Simulation summary

formula & space group & system & method & remark & E$_{form}$ [eV per atom] & observed \\
\hline
Pb2CN2Br2 & C2/m & - & AM05 & doubtful: it includes the strain energy of another functional's geometry & -0.37 & - \\
Pb5CdSe6 & C2/m & - & r2SCAN meta-GGA & - & -0.67 & - \\
In$_2$Sb$_4$Te$_9$ & Cm & atomically thin sheet, 1 layer thick & rev-vdW-DF2 & - & -0.09 & - \\
Fe2Co2Pd4AsP3 & Fmm2 & - & MACE-MPA-0 (machine-learned potential) & - & -0.51 & - \\
IrNb & P2$_1$/m & - & SevenNet-l3i5 (machine-learned potential) & doubtful: it relaxed to a cell whose proportions differ from the given one's by over 8% & -0.53 & - \\
beta-MgMoO$_4$ & C2/m & - & DFT-LDA & doubtful: it includes the strain energy of another functional's geometry & -2.63 & formation enthalpy = -329.9 kcal/mol (298 K) \\
Hg2ZnSTe2 & Cm & - & PET-OMAD-S+D3(BJ) (machine-learned potential) & - & -0.19 & - \\
Rh2Si & Pnma & - & MACE-MPA-0 (machine-learned potential) & - & -0.74 & - \\
Ni$_2$Te$_3$V & P2$_1$/m & - & SOGGA & doubtful: it includes the strain energy of another functional's geometry & -0.33 & - \\
α-O$_3$W & P4/nmm & - & DFT-LDA & - & -2.53 & O3W (P21/c): formation enthalpy = -201.45 kcal/mol (298 K, yellow form) \\
Co$_3$FePd$_3$ & Imm2 & - & PET-OMat-S (machine-learned potential) & - & 0.02 & - \\
ordered GaTe$_{0.375}$Se$_{0.625}$ & Cm & - & rVV10 & - & -0.45 & - \\